First-principles data

Crystal	Case	Theory	Remark	Ga Bader charge (ground state) [e]	Bader charge on core-ionised Ga, counting the hole's positive charge [e]
clean β-Ga₂O₃(010) slab	surface Ga atom (bonded to 3 O, and to S of the adsorbate; 0.1 Å below the adsorbate-free surface's top heavy atom) beside intact adsorbed EtSH, coverage 0.73 × 10¹⁴ cm⁻²	r²SCAN on r²SCAN+rVV10 geometries	the surface is metastable, as it has a lower form; at best metastable, as a reacted form is lower	1.76	2.10